Computed values

cubic AgAl (P2<sub>1</sub>3) / DFT-PBE / minimum optical phonon frequency ω<sub>min</sub> at the Γ point (imaginary modes negative) 55.16 cm^-1
Ta2CoCu (P4/mmm) / DFT-PBEsol / V/N 14.2 Å3/atom
tetragonal TiSnS<sub>4</sub> (I-4m2), at 4.5 GPa / DFT-PBE / V/N 22.6 Å3/atom
tetragonal Ag<sub>2</sub>Cu<sub>2</sub>PI (P4mm) / DFT (LDA) / D<sub>calc</sub> 7.232 g/cc / average nearest-neighbor distance 2.442 Å / a-axis lattice constant 3.952 Å / c-axis lattice parameter 7.361 Å / mean first-shell distance at the I site 2.698 Å
rhombohedral Al<sub>8</sub>AsP<sub>3</sub>Sb<sub>4</sub> (R3m), +3% uniaxial strain along [11-20], other dimensions held / DFT-PBE / theoretical direct band gap 0.208 eV
rhombohedral Cs<sub>2</sub>Ni<sub>3</sub>MnF<sub>12</sub> (R-3m) / PBE+U / a-axis lattice constant 7.329 Å / c-axis lattice parameter 18.33 Å
trigonal Nb<sub>6</sub>CN<sub>2</sub> (P312) / SevenNet-0 (machine-learned potential) / minimum optical phonon frequency ω<sub>min</sub> at the Γ point (imaginary modes negative) 117.5 cm^-1
cubic AlB<sub>3</sub>As<sub>4</sub> (P-43m), -3% biaxial strain in the (001) plane / rSCAN / effective mass of electrons 0.31 mₑ
trigonal TaWS<sub>2</sub>Se<sub>2</sub> (P3m1), +0.5% biaxial strain in the (0001) plane / PBE+D3(BJ) / V/N 19.5 Å3/atom
cubic Sr<sub>2</sub>NbGaO<sub>6</sub> (Fm-3m) / DFT-PBE / V/N 12.7 Å3/atom
fcc tin / PET-OMat-S (machine-learned potential) / modulus of rigidity (Hill average) 7.53 GPa / Hill-averaged Young's modulus 21.45 GPa / second-order elastic constant C<sub>11</sub> 51.77 GPa / second-order elastic constant C<sub>12</sub> 44.04 GPa / second-order elastic constant C<sub>44</sub> 11.76 GPa; vs expt.: Sn (I41/amd): Young's modulus = 53.94 GPa (polycrystal, 298 K); Sn (β, I41/amd): shear modulus = 18.4 GPa (293 K)
NbMnFe4 (P-6m2) / SevenNet-l3i5 (machine-learned potential) / V/N 12.6 Å3/atom
orthorhombic Ag<sub>5</sub>CuSb<sub>2</sub> (Pmm2) / DFT-PBE / N(E) within ~0.2 eV of E<sub>F</sub> 0.256 states/eV per atom
monoclinic AsB<sub>3</sub>O<sub>6</sub> (C2) / HSE06@PBE / theoretical direct band gap 6.521 eV
KLiTa2O6 (Pmm2), +1.6% uniaxial strain along [010] / MACE-MPA-0 (machine-learned potential) / strain energy per atom 2.904 meV atom⁻¹ / σ<sub>uniaxial</sub> (tensile > 0) 4.444 GPa
triclinic Sc<sub>2</sub>Nb<sub>2</sub>AuAg (P-1), P-1 order / DFT-PBE / V/N 19.6 Å3/atom